First-principles data

Within r²SCAN with spin–orbit coupling, TiNiAgS3 (P2_1/m) is found to have a m_orb(Ag) for M ∥ [1 0 0.64] of 0.004 Bohr magnetons, a m_orb(Ni) for M ∥ [1 0 0.64] of 0.060 Bohr magnetons and a m_orb(Ti) for M ∥ [1 0 0.64] of -0.003 Bohr magnetons. Within r²SCAN with spin–orbit coupling, GaRhRuMn (F-43m) is found to have an orbital magnetic moment of manganese with spins along [1 −1 1] of 0.028 Bohr magnetons, an orbital magnetic moment of ruthenium with spins along [1 −1 1] of -0.030 Bohr magnetons, an orbital magnetic moment of manganese with spins along [110] of 0.029 Bohr magnetons, an orbital magnetic moment of ruthenium with spins along [110] of -0.009 Bohr magnetons and an orbital magnetic moment of rhodium with spins along [110] of 0.005 Bohr magnetons. Within r²SCAN with spin–orbit coupling, Ruddlesden-Popper Fe2Sr3O6 is found to have an orbital moment μ_L of Fe for spins parallel to the c axis of 0.017 Bohr magnetons and an orbital magnetic moment of iron with spins along [1 −1 0] of 0.018 Bohr magnetons. MnLi5O4 (P-1) was studied in r²SCAN with spin–orbit coupling, where its m_orb(Mn) for M ∥ [1 0.45 0.39] equals -0.018 Bohr magnetons and its m_orb(Mn) for M ∥ [−0.27 −0.73 1] equals -0.001 Bohr magnetons. SnNbFe2 (Fm-3m) was studied in r²SCAN with spin–orbit coupling, where its orbital moment μ_L of Fe for spins parallel to the c axis equals 0.054 Bohr magnetons and its Fe orbital magnetic moment (spin quantization axis along a) equals 0.057 Bohr magnetons. MoMnAs2 (Pmn21) was studied in r²SCAN with spin–orbit coupling, where its Mn orbital magnetic moment (spin quantization axis along a) equals 0.035 Bohr magnetons and its orbital moment μ_L of Mn for spins parallel to the c axis equals 0.033 Bohr magnetons. YGdCs2O4 (P-3m1) was studied in r²SCAN with spin–orbit coupling, where its Gd orbital magnetic moment (spin quantization axis along a) equals 0.016 Bohr magnetons and its m_orb(Gd) for M ∥ [0.09 0.18 1] equals 0.018 Bohr magnetons. Within r²SCAN with spin–orbit coupling, NiCo2FeN (P4/mmm) is found to have an orbital moment μ_L of Fe for spins parallel to the c axis of 0.058 Bohr magnetons, an orbital moment μ_L of Co for spins parallel to the c axis of 0.041 Bohr magnetons and a Fe orbital magnetic moment (spin quantization axis along a) of 0.041 Bohr magnetons.